Computed values

| Compound | Space group | Functional | Shear modulus [GPa] | Young's modulus [GPa] | measured |
|---|---|---|---|---|---|
| BaThZr$_{2}$ON$_{4}$ | P4/mmm | r2SCAN | 82 | 211 | - |
| Ta$_{2}$VO$_{6}$ | Pbcn | r2SCAN | 77 | 199 | - |
| Cr$_{3}$O$_{8}$ | C2/m | r²SCAN+U+rVV10 | 25 | 60 | - |
| L21 ScCo$_{2}$Ge | - | r2SCAN | 88 | 220 | - |
| MgB4N4 | P-3m1 | r2SCAN | 286 | 652 | - |
| Li2TlBi | P63/mmc | r²SCAN+rVV10 | 22 | 53 | - |
| MnFeBO4 | Pnma | r²SCAN+U | 96 | 247 | - |
| ZrTcZn$_{4}$ | F$\bar{4}$3m | r2SCAN | 93 | 233 | - |
| ZrFeRu2B4 | P-6m2 | r2SCAN | 88 | 232 | - |
| BaMn3RuF11 | P63 | r2SCAN | 17 | 48 | - |
| Pb2PoS | P-3m1 | r2SCAN | 21 | 54 | - |
| Fe$_{5}$Co$_{3}$ | P4/mbm | r2SCAN | 116 | 294 | - |
| SrCu3Tc4O12 | Im-3 | r²SCAN+U | 102 | 267 | - |
| LiTaO$_{3}$ | Pnma | r2SCAN | 77 | 179 | LiTaO3 (R3c): Young's modulus 200 GPa (approximate value); LiTaO3 (trigonal, R3c): shear modulus 92.02 GPa (298 K, Hill average of single-crystal elastic constants) |
| Sr$_{3}$Co$_{2}$O$_{5}$Br$_{2}$ | Cmce | r²SCAN+U+rVV10 | 36 | 89 | - |
| LiMn3Te4 | Pm-3m | r2SCAN | 29 | 74 | - |
| AcFe2Ge2 | C2/m | r2SCAN | 47 | 118 | - |
| Ba2SrCu3O7 | Pmmm | r2SCAN | 58 | 150 | - |
| Sc$_{3}$ZrRu$_{2}$CuCd | C2/m | r²SCAN+rVV10 | 50.3 | 133 | - |
| Cu$_{3}$O$_{4}$ | P2$_{1}$/c | r²SCAN+U | 54 | 137 | - |
| CuCd$_{3}$O$_{4}$ | P$\bar{4}$m2 | r²SCAN+U | 28 | 77 | - |
| Co$_{4}$Fe$_{8}$V$_{3}$O$_{18}$(PO$_{4}$)$_{3}$ | C2 | r²SCAN+U | 54 | 143 | - |
| MnCoSi$_{2}$ | P2$_{1}$ | r2SCAN | 114 | 289 | - |
| LiCuMn3Se4 | P-43m | r2SCAN | 21 | 56 | - |
| CaCrSi | P4/nmm | r2SCAN | 26 | 69 | - |
| MoMnC | P4/mmm | r2SCAN | 104 | 269 | - |
| MoNBr2 | Ama2 | r²SCAN+U+rVV10 | 22 | 53 | - |
| CsLiF2 | I4/mcm | r2SCAN | 10 | 26 | - |
| LiCr$_{2}$N$_{3}$ | Imm2 | PBEsol | 54 | 142 | - |
| ReN | P$\bar{3}$m1 | r2SCAN | 208 | 530 | - |
| ZrNbN2 | R-3m | r2SCAN | 158.7 | 403 | - |
| Ca$_{2}$OsH$_{6}$ | Fm$\bar{3}$m | r2SCAN | 45 | 109 | - |